First-principles data

Crystal, Symmetry, Method, Magnetocrystalline anisotropy K [MJ/m³], E_MAE [meV per magnetic atom]
YCo2Ni, "R-3m, rhombohedral", r2SCAN + spin-orbit coupling, 1.42, 0.26
NiPd6Ga2, Fmmm, r2SCAN + spin-orbit coupling, 0.052, 0.041
CoNiCuGe, "F-43m, cubic", r2SCAN + spin-orbit coupling, 0.19, 0.055
Fe3Ni4Al, I4/mmm, r2SCAN + spin-orbit coupling, -0.58, -0.047
Li3MnTaO6, "C2, monoclinic", r2SCAN + spin-orbit coupling, 0.017, 0.011
Ni12ZnGa3, "P4/mmm, tetragonal", r2SCAN + spin-orbit coupling, -0.011, -0.0010
Ni2Pd6Zn, "Fmmm, orthorhombic", r2SCAN + spin-orbit coupling, 0.098, 0.038
Fe3Co3Si2, R3m, r2SCAN + spin-orbit coupling, 0.029, 0.0026